Simulation summary

crystal & symmetry & method & result \\
\hline
Ir4Sr7O19 & #2 & r²SCAN & separation of the two highest valence bands in the VBM spin channel 0.00 eV \\
VSbO2Cl & #11 & r2SCAN+U & separation of the two highest valence bands in the VBM spin channel 0.23 eV \\
Li4PtIrO6 & C2 & r²SCAN & separation of the two highest valence bands in the VBM spin channel 0.08 eV \\
AgCrRb2H6 & #164 & r²SCAN & separation of the two highest valence bands in the VBM spin channel 0.00 eV \\
FeEuKH6 & #216 & r²SCAN & separation of the two highest valence bands in the VBM spin channel 0.00 eV; energy separation between the spin-up and spin-down valence-band maxima 1.49 eV \\
Ba2CrPaS6 & P21/c & r²SCAN & separation of the two highest valence bands in the VBM spin channel 0.00 eV \\
ZnCo3F8 & C222 & r2SCAN+U & separation of the two highest valence bands in the VBM spin channel 0.03 eV; energy separation between the spin-up and spin-down valence-band maxima 0.13 eV \\
SnNaK2F8 & #10 & r²SCAN & separation of the two highest valence bands in the VBM spin channel 0.13 eV; energy separation between the spin-up and spin-down valence-band maxima 0.27 eV \\